Computed values

Q: What does r²SCAN give for SrCaGaGeN in P21/m?
A: The rms displacement at 298 K (Ga, a) is 0.081 Å, the rms displacement at 298 K (Ga, b) is 0.084 Å, the rms displacement at 298 K (Ga, c) is 0.105 Å, the rms displacement at 298 K (Ge, a) is 0.090 Å, the rms displacement at 298 K (Ge, b) is 0.082 Å and the rms displacement at 298 K (Ge, c) is 0.118 Å.

Q: What does r²SCAN give for CuFe2Rh3S8 in R3m?
A: The rms displacement at 298 K (S, c) is 0.078 Å and the rms displacement at 298 K (S, perpendicular to c) is 0.077 Å.

Q: What does r²SCAN give for LiTmSiO4 in Pnma?
A: The rms displacement at 298 K (Li, a) is 0.151 Å, the rms displacement at 298 K (Li, b) is 0.158 Å, the rms displacement at 298 K (Li, c) is 0.166 Å, the rms displacement at 298 K (Tm, a) is 0.068 Å, the rms displacement at 298 K (Tm, b) is 0.064 Å and the rms displacement at 298 K (Tm, c) is 0.070 Å.

Task: estimate the r²SCAN result for ZnMoN2 in P63/mmc.
Answer: rms displacement at 298 K (Zn, c) 0.071 Å, rms displacement at 298 K (Zn, perpendicular to c) 0.081 Å, rms displacement at 298 K (Mo, c) 0.047 Å, rms displacement at 298 K (Mo, perpendicular to c) 0.042 Å, rms displacement at 298 K (N, c) 0.060 Å and rms displacement at 298 K (N, perpendicular to c) 0.063 Å

Task: estimate the r2SCAN+rVV10 result for C8H10Mn3N8O10 in P21/c.
Answer: rms displacement at 298 K (Mn, a) 0.116 Å, rms displacement at 298 K (Mn, b) 0.108 Å, rms displacement at 298 K (Mn, c) 0.132 Å, rms displacement at 298 K (C, a) 0.107 Å, rms displacement at 298 K (C, b) 0.094 Å and rms displacement at 298 K (C, c) 0.122 Å

Q: What does r²SCAN give for La3PtO7 in Cmcm?
A: The rms displacement at 298 K (La, a) is 0.072 Å, the rms displacement at 298 K (La, b) is 0.112 Å, the rms displacement at 298 K (La, c) is 0.074 Å, the rms displacement at 298 K (Pt, a) is 0.056 Å, the rms displacement at 298 K (Pt, b) is 0.063 Å and the rms displacement at 298 K (Pt, c) is 0.054 Å.

Q: What does r²SCAN give for apatite-type Ba5Os3O15Cl?
A: The rms displacement at 298 K (O, c) is 0.126 Å and the rms displacement at 298 K (O, perpendicular to c) is 0.116 Å.

Task: estimate the r²SCAN result for Sr2LuIrO6 in P21/c.
Answer: rms displacement at 298 K (Ir, a) 0.051 Å, rms displacement at 298 K (Ir, b) 0.052 Å, rms displacement at 298 K (Ir, c) 0.051 Å, rms displacement at 298 K (O, a) 0.088 Å, rms displacement at 298 K (O, b) 0.092 Å and rms displacement at 298 K (O, c) 0.089 Å